{"formula": "BaSc2S3", "sg": "P-3m1", "xc": "SevenNet-0 (machine-learned potential)", "energy of formation [eV/atom]": -1.89}
{"formula": "BaHfAs2", "sg": "R-3m", "xc": "mBEEF", "remark": "doubtful: it includes the strain energy of another functional's geometry", "energy of formation [eV/atom]": -1.16}
{"formula": "ordered Sn0.5Si0.375Ge0.125", "sg": "P3m1", "xc": "OFR2", "remark": "doubtful: it includes the strain energy of another functional's geometry", "energy of formation [eV/atom]": 0.09}
{"formula": "Ru2CuO6", "sg": "P42/mnm", "xc": "DFT (r2SCAN)", "energy of formation [eV/atom]": -0.99}